Simulation summary

| Compound | Space group | Method | Difference between the minimum direct gap and the fundamental gap in PBE-1/2 [eV] |
|---|---|---|---|
| ordered Cs0.5Li1.5HgS2 | #119 | PBE-1/2 | 0.00 |
| BaAc2O4 | #194 | PBE-1/2 | 0.28 |